Simulation summary

Compound; Symmetry; System; Method; Theoretical band gap [eV]
C3H6MoN2O6; P21/m; under 4.5 GPa pressure; GW (G0W0 from r²SCAN); 4.9